MS-PBEl gives Si(O) in 2H-barium nickel trioxide (1 in 18) a net spin magnetization integrated over the cell of 4 μB and a largest atomic spin magnetic moment of 0.793 μB.
BEEF-vdW gives neutral Vac(N) (site 4 of 5) in In4Ga2N5As (space group P1) (24-atom cell, from the pure elements) (remark: doubtful: it includes the strain energy of another functional's geometry) an E_f of 0.42 eV.
r2SCAN+rVV10 gives a (110)-oriented surface of magnesium cadmium nitride Mg2CdN2 (space group I4/mmm) (8.8 Å film) a calculated energy gap of 0.72 eV.
r2SCAN predicts that Se substituting for Cl in ThNCl (space group P4/nmm) (1 in 16) has a lattice parameter a of 4.083 Å, a length of lattice vector c of 7.034 Å, an average bond length at the dopant site (13 nearest neighbors) of 3.329 Å and a per-atom volume change ΔV/V_0 of 0.093 %.
r2SCAN predicts that the intermetallic Zr5RuFe4 (110) surface (space group P4/mmm) (4.5 Å film) has a work function of 3.71 eV.
r2SCAN predicts that In(Ti) (next to 10 Pd and 4 Ti) in intermetallic Ti3Pd5 (space group P4/mmm) (1 in 12) has a mean density of states in a window of roughly ±0.4 eV centred on E_F of 0.735 states/eV per atom.
SevenNet-0 (machine-learned potential) predicts that Sb substituting for Te (next to 1 Be and 3 Zn) in Be2HgZnTe4 (space group P3m1) (1 in 16) has a ΔE_sub of 0.90 eV.
r2SCAN+rVV10 predicts that neutral Nb(Au) in intermetallic NbCo4Au (space group F-43m) (24-atom cell, from the pure elements) (remark: doubtful: it includes the strain energy of another functional's geometry) has an E_f of -0.58 eV.
DD-RSH-CAM predicts that the silver mercury aluminum selenide AgHg2AlSe4 (space group I-42m) has a calculated width of the largest electronic gap close to E_F of 1.153 eV and a calculated HOMO-LUMO gap of 1.153 eV.
PBEsol predicts that neutral Ti(In) in intermetallic Ti2Ir2In (space group P4/mbm) (30-atom cell, from the pure elements) has an E_f of -0.06 eV.
PET-OMat-S (machine-learned potential) predicts that intermetallic TiV2Cr (space group P4/mmm) (remark: doubtful: the cell is unstable against strain in DFT) has a Voigt–Reuss–Hill shear modulus of 25.28 GPa, an isotropic Young's modulus in the Voigt–Reuss–Hill (VRH) scheme of 71.96 GPa, an elastic constant C11 of 262.6 GPa, an elastic constant C12 of 115.7 GPa, an elastic constant C13 of 110.3 GPa and an elastic constant C33 of 216.2 GPa.
r2SCAN+D4 gives a (11-20)-oriented surface of barium gold nitride Ba2AuN (space group R3m) (6.0 Å film) an ionization potential (IP) of 2.66 eV.